DFT results

Q: What does DFT-r2SCAN give for MoW<sub>2</sub>Ge<sub>3</sub>Si<sub>3</sub> (space group Fmm2)?
A: The N(E) within ~0.4 eV of E<sub>F</sub> is 0.158 states/eV per atom.

Task: estimate the DFT (LDA) result for HgCd<sub>2</sub>S<sub>2</sub>Se (space group Cmc2<sub>1</sub>).
Answer: calculated minimum direct band gap 0.153 eV

Task: estimate the BEEF-vdW result for Be2Ag4SiGeTe8 (space group Amm2).
Answer: N(E) within ~0.4 eV of E<sub>F</sub> 0.308 states/eV per atom and mixing enthalpy with respect to I-42m BeAg<sub>2</sub>SiTe<sub>4</sub> and I-42m BeAg<sub>2</sub>GeTe<sub>4</sub> 1.243 meV atom⁻¹

Task: estimate the DFT-PBEsol result for substitutional Au on the Pt site (site 2 of 3) in Pt<sub>3</sub>Sr (space group C2/m) (1-in-27 replacement).
Answer: N(E) within ~0.4 eV of E<sub>F</sub> 0.570 states/eV per atom

Task: estimate the DFT-r2SCAN result for substitutional Se on the Sb site (site 3 of 5) in Ga<sub>4</sub>In<sub>2</sub>AsSb<sub>5</sub> (space group P3m1) (1-in-15 replacement).
Answer: a 4.372 Å, cell parameter along the c axis 21.56 Å, average bond length at the dopant site (4 nearest neighbors) 2.700 Å and relative change in mean atomic volume -0.438 %

Q: What does r²SCAN+rVV10 give for the (010) surface of GaAlS2Se (space group Cm) (5.6 Å film) (remark: doubtful: the cells may differ in a second way, such as a distortion that only some of them made, so their differences needn't come from the stated change)?
A: The ionization potential is 6.48 eV.

Q: What does DFT-PBEsol give for InPdPtZr (space group F-43m)?
A: The volume is 17.5 Å³ per atom.

Task: estimate the BEEF-vdW result for the (001) surface plane of Ru<sub>6</sub>Ti<sub>5</sub>As (space group Immm) (19.3 Å thick film) (remark: doubtful: it includes the strain energy of another functional's geometry).
Answer: surface energy σ 2.70 J m⁻²